DFT results

Calculations on Ni substituting for Cu (next to 3 Al, 3 Co, 1 Cu and 4 Hf) in Hf2CoCu3Al2 in P3m1 (1 in 12) with GGA-PBEsol yield a substitutional energy of -0.67 eV.